| Compound | Symmetry | Method | Result |
|---|---|---|---|
| In₂Pt₉Ta | P3̄m1 | r2SCAN meta-GGA | mass density 18.78 g/cc; energy relative to competing phases 10 meV per atom; energy of cohesion 5.91 eV per atom; total DOS at the Fermi energy 0.39 per eV per atom |
| W₅Li₂S₁₂ | P2 | r2SCAN+rVV10 | mass density 5.25 g/cc; energy relative to competing phases 67 meV per atom; energy of cohesion 5.22 eV per atom |
| SnRh₂ZrSb₂ | P4̄m2 | r2SCAN+rVV10 | mass density 8.65 g/cc; energy relative to competing phases 78 meV per atom; energy of cohesion 5.17 eV per atom; total DOS at the Fermi energy 0.13 per eV per atom |
| TiNa₂S₃ | C2/m | r2SCAN+rVV10 | mass density 2.74 g/cc; energy relative to competing phases -45 meV per atom; energy of cohesion 4.25 eV per atom |